Calculated properties

monoclinic La5Te5S2 (C2/m, no. 12) by r2SCAN+rVV10 -> ratio of the second-greatest to the greatest of the three principal plasma energies 0.58, share of sunlight that a flat surface absorbs 74 %, transmittance of daylight through a film 10 nm thick 68 %, plasmonic quality −ε1/ε2 at 633 nm 0.00, reflectance at 633 nm 25 %, contrast of the reflectance between polarisations at 633 nm 1 points
tetragonal Hf2TaGe2 (P4/mbm, no. 127) by r2SCAN -> ratio of the second-greatest to the greatest of the three principal plasma energies 1, share of sunlight that a flat surface absorbs 48 %, transmittance of daylight through a film 200 nm thick 0.00 %, plasmonic quality −ε1/ε2 at 555 nm 0.00, reflectance at 555 nm 46 %, contrast of the reflectance between polarisations at 555 nm 6 points
monoclinic Ca2CuGe2 (C2/m, no. 12) by r2SCAN -> ratio of the second-greatest to the greatest of the three principal plasma energies 0.81, share of sunlight that a flat surface absorbs 55 %, transmittance of daylight through a film 200 nm thick 0.00 %, plasmonic quality −ε1/ε2 at 555 nm 0.00, reflectance at 555 nm 45 %, contrast of the reflectance between polarisations at 555 nm 16 points
triclinic ScTi9N9 (P-1, no. 2) by r2SCAN -> ratio of the second-greatest to the greatest of the three principal plasma energies 0.92, share of sunlight that a flat surface absorbs 33 %, transmittance of daylight through a film 10 nm thick 39 %, plasmonic quality −ε1/ε2 at 633 nm 0.90, reflectance at 633 nm 67 %, contrast of the reflectance between polarisations at 633 nm 4 points
hexagonal Pa2ZnAl3 (P63/mmc, no. 194) by r2SCAN -> ratio of the second-greatest to the greatest of the three principal plasma energies 0.90, share of sunlight that a flat surface absorbs 33 %, transmittance of daylight through a film 10 nm thick 22 %, plasmonic quality −ε1/ε2 at 633 nm 0.41, reflectance at 633 nm 63 %, contrast of the reflectance between polarisations at 633 nm 6 points
Ti3Tc2Sn (P4/mmm) by r2SCAN -> ratio of the second-greatest to the greatest of the three principal plasma energies 1, share of sunlight that a flat surface absorbs 42 %, transmittance of daylight through a film 200 nm thick 0.00 %, plasmonic quality −ε1/ε2 at 555 nm 0.00, reflectance at 555 nm 59 %, contrast of the reflectance between polarisations at 555 nm 1 points
orthorhombic ThCu3 (Cmcm, no. 63) by r2SCAN -> ratio of the second-greatest to the greatest of the three principal plasma energies 0.82, share of sunlight that a flat surface absorbs 36 %, transmittance of daylight through a film 10 nm thick 25 %, plasmonic quality −ε1/ε2 at 633 nm 0.33, reflectance at 633 nm 62 %, contrast of the reflectance between polarisations at 633 nm 9 points
rhombohedral Bi3In3Se8 (R-3m, no. 166) by r2SCAN+rVV10 -> ratio of the second-greatest to the greatest of the three principal plasma energies 1, share of sunlight that a flat surface absorbs 65 %, transmittance of daylight through a film 10 nm thick 42 %, plasmonic quality −ε1/ε2 at 633 nm 0.00, reflectance at 633 nm 35 %, contrast of the reflectance between polarisations at 633 nm 0 points
Cu2ZnSnTe3S (Cm) by r2SCAN+rVV10 (remark: only rough, in a semimetal) -> ratio of the second-greatest to the greatest of the three principal plasma energies 0.73
orthorhombic Y4InTe3 (Cmmm, no. 65) by r2SCAN -> ratio of the second-greatest to the greatest of the three principal plasma energies 1, share of sunlight that a flat surface absorbs 58 %, transmittance of daylight through a film 10 nm thick 47 %, plasmonic quality −ε1/ε2 at 300 nm 0.00, reflectance at 300 nm 32 %, contrast of the reflectance between polarisations at 300 nm 2 points
cubic CaCu2 (Fd-3m, no. 227) by r2SCAN -> ratio of the second-greatest to the greatest of the three principal plasma energies 1, share of sunlight that a flat surface absorbs 25 %, transmittance of daylight through a film 10 nm thick 48 %, plasmonic quality −ε1/ε2 at 633 nm 1.34, reflectance at 633 nm 71 %, contrast of the reflectance between polarisations at 633 nm 0 points
orthorhombic MnFeCo6 (Amm2, no. 38) by r2SCAN -> ratio of the second-greatest to the greatest of the three principal plasma energies 1, share of sunlight that a flat surface absorbs 35 %, transmittance of daylight through a film 200 nm thick 0.00 %, plasmonic quality −ε1/ε2 at 555 nm 0.10, reflectance at 555 nm 56 %, contrast of the reflectance between polarisations at 555 nm 1 points
tetragonal Nb5Cu4Si4 (I4/m, no. 87) by r2SCAN -> ratio of the second-greatest to the greatest of the three principal plasma energies 0.85, share of sunlight that a flat surface absorbs 45 %, transmittance of daylight through a film 10 nm thick 23 %, plasmonic quality −ε1/ε2 at 633 nm 0.00, reflectance at 633 nm 52 %, contrast of the reflectance between polarisations at 633 nm 0 points
cubic Ag7Sn (Fm-3m, no. 225) by r2SCAN+rVV10 -> ratio of the second-greatest to the greatest of the three principal plasma energies 1, share of sunlight that a flat surface absorbs 18 %, transmittance of daylight through a film 10 nm thick 33 %, plasmonic quality −ε1/ε2 at 633 nm 1.97, reflectance at 633 nm 83 %, contrast of the reflectance between polarisations at 633 nm 0 points
rhombohedral Pu2Cu17 (R-3m, no. 166) by r2SCAN -> ratio of the second-greatest to the greatest of the three principal plasma energies 0.77, share of sunlight that a flat surface absorbs 29 %, transmittance of daylight through a film 200 nm thick 0.00 %, plasmonic quality −ε1/ε2 at 555 nm 0.47, reflectance at 555 nm 59 %, contrast of the reflectance between polarisations at 555 nm 4 points
tetragonal Fe4Pt (I4/m, no. 87) by r2SCAN -> ratio of the second-greatest to the greatest of the three principal plasma energies 1, share of sunlight that a flat surface absorbs 35 %, transmittance of daylight through a film 10 nm thick 25 %, plasmonic quality −ε1/ε2 at 300 nm 0.522, reflectance at 300 nm 56 %, contrast of the reflectance between polarisations at 300 nm 1 points
trigonal CuSn2Sb3 (P3m1, no. 156) by r2SCAN+rVV10 -> ratio of the second-greatest to the greatest of the three principal plasma energies 0.93, share of sunlight that a flat surface absorbs 32 %, transmittance of daylight through a film 200 nm thick 0.00 %, plasmonic quality −ε1/ε2 at 555 nm 0.09, reflectance at 555 nm 57 %, contrast of the reflectance between polarisations at 555 nm 18 points
HfTi3C4 (Pm-3m) by r2SCAN -> ratio of the second-greatest to the greatest of the three principal plasma energies 1, share of sunlight that a flat surface absorbs 49 %, transmittance of daylight through a film 200 nm thick 0.00 %, plasmonic quality −ε1/ε2 at 555 nm 0.00, reflectance at 555 nm 47 %, contrast of the reflectance between polarisations at 555 nm 0 points
orthorhombic Sc2CuGa3 (Pmm2, no. 25) by r2SCAN -> ratio of the second-greatest to the greatest of the three principal plasma energies 0.74, share of sunlight that a flat surface absorbs 45 %, transmittance of daylight through a film 200 nm thick 0.00 %, plasmonic quality −ε1/ε2 at 555 nm 0.00, reflectance at 555 nm 50 %, contrast of the reflectance between polarisations at 555 nm 8 points
tetragonal Pd3Te (I-4, no. 82) by r2SCAN -> ratio of the second-greatest to the greatest of the three principal plasma energies 0.70, share of sunlight that a flat surface absorbs 42 %, transmittance of daylight through a film 10 nm thick 30 %, plasmonic quality −ε1/ε2 at 633 nm 0.17, reflectance at 633 nm 55 %, contrast of the reflectance between polarisations at 633 nm 3 points
tetragonal In8Te (I4/mmm, no. 139) by r2SCAN -> ratio of the second-greatest to the greatest of the three principal plasma energies 0.92, share of sunlight that a flat surface absorbs 16 %, transmittance of daylight through a film 200 nm thick 0.00 %, plasmonic quality −ε1/ε2 at 555 nm 1.78, reflectance at 555 nm 83 %, contrast of the reflectance between polarisations at 555 nm 1 points
orthorhombic Sc4GeTe3 (Cmmm, no. 65) by r2SCAN -> ratio of the second-greatest to the greatest of the three principal plasma energies 0.88, share of sunlight that a flat surface absorbs 61 %, transmittance of daylight through a film 10 nm thick 43 %, plasmonic quality −ε1/ε2 at 633 nm 0.00, reflectance at 633 nm 38 %, contrast of the reflectance between polarisations at 633 nm 6 points
orthorhombic TaGe (Pnma, no. 62) by r2SCAN -> ratio of the second-greatest to the greatest of the three principal plasma energies 0.92, share of sunlight that a flat surface absorbs 45 %, transmittance of daylight through a film 10 nm thick 20 %, plasmonic quality −ε1/ε2 at 633 nm 0.00, reflectance at 633 nm 51 %, contrast of the reflectance between polarisations at 633 nm 4 points
shandite-type Co3In2S2 by r2SCAN (remark: only rough, in a semimetal) -> ratio of the second-greatest to the greatest of the three principal plasma energies 0.94